First-principles data

Within r2SCAN+rVV10, W2Te3 in P4/nmm is found to have a net magnetic moment μ of 0.00 Bohr magnetons per atom.